In$_{2}$Rh$_{2}$Cs in P4/nmm by r2SCAN+rVV10 -> bulk modulus B 23 GPa
Al$_{3}$MnZr$_{2}$ in R-3m by r2SCAN meta-GGA -> shear modulus of elasticity 89 GPa, Young's modulus of elasticity 212 GPa
B4 MgS by r2SCAN meta-GGA -> stabilisation energy of the self-trapped hole relative to the delocalised hole 0.37 eV, self-trapped hole level depth 1.89 eV
CoCs$_{2}$O$_{2}$ in I4/mmm by r2SCAN+rVV10 -> atomic volume 26 Å³/atom
Th$_{2}$KO$_{2}$ in I4/mmm by r2SCAN meta-GGA -> formation energy from the elements -2.0 eV per atom
MoZn$_{3}$Mg$_{12}$Te$_{16}$ in I-42m by r2SCAN+rVV10 -> atomic volume 32 Å³/atom
AlDyO$_{3}$ in Pnma, (010) face, against: CdTe by band alignment (HSE06, as a correction to r2SCAN+rVV10) (remark: about 0.4 eV more on a face of like energy; 4f levels left out) -> HSE06 CBO vs. CdTe at the lowest-energy facet 3.74 eV
In$_{3}$Mg$_{20}$Ba$_{6}$ in Imm2 by r2SCAN meta-GGA -> crystal density 3.21 g cm⁻³, energy above the lowest-energy combination of other phases 7 meV per atom, cohesive energy 2.03 eV per atom, density of states at the Fermi level 0.41 per eV per atom
Sn$_{2}$Ca$_{5}$ in Cccm, (112) face by r2SCAN meta-GGA -> workfunction 3.1 eV
luzonite-type In$_{0.25}$Ga$_{0.75}$As by r2SCAN meta-GGA -> r2SCAN-calculated ε$_{inf}$ 12.30
ordered Ba$_{0.5}$Sr$_{0.5}$Ca$_{2}$Ru$_{4}$Si$_{4}$ in P4/mmm by r2SCAN meta-GGA -> atomic volume 20 Å³/atom
BiSe$_{2}$ in C2/m by r2SCAN+rVV10 -> atomic volume 28 Å³/atom
Ti$_{2}$YCsO$_{6}$ in P4/mmm by HSE06 hybrid DFT -> calculated E$_{gap}$ 4.3 eV
In$_{13}$CdHg$_{6}$Cu$_{14}$BS$_{35}$ in P1 by r2SCANh -> magnetic moment 0.0 μB/atom
TmAl2Ge2 in P63/mmc by r2SCAN meta-GGA -> crystal density 6.06 g cm⁻³, energy above the lowest-energy combination of other phases 45 meV per atom, density of states at the Fermi level 0.28 per eV per atom
MgKP in P4/nmm, point defect Si$_\text{P}$ by r2SCAN meta-GGA -> room-temperature linewidth of the acceptor emission band 0.33 eV, Huang-Rhys factor of the defect 9.9